When neutral O_i in AgMgKS2 (P2/c, no. 13) (40-atom host supercell, chemical potentials taken from the elemental phases) is calculated with HSE06, the defect formation energy is -0.88 eV.

We ran mBEEF on neutral Ga_P (site 1 of 2) in ordered GaP0.5As0.25Sb0.25 (Pm, no. 6) (32-atom host supercell, chemical potentials taken from the elemental phases) (remark: doubtful: it includes the strain energy of another functional's geometry) and found that its defect formation energy is 1.90 eV.

When a neutral La-on-Co antisite (6-fold site) in La3Co2In4 (P3) (27-atom cell, from the pure elements) is calculated with PET-OMat-S (machine-learned potential), the defect formation energy is 0.94 eV.

When neutral H_i in Al4CuNiCo2 (P4/mmm, no. 123) (32-atom host supercell, chemical potentials taken from the elemental phases) is calculated with N12 (remark: doubtful: it includes the strain energy of another functional's geometry), the defect formation energy is 0.78 eV.